Hf2Pt3Au3 (R32)
functional: r²SCAN
volume per atom: 17.4 A^3/atom